Calculated properties

Crystal; Space group; Functional; Volume [A^3/atom]
CuSSb; #62; HISS; 22.7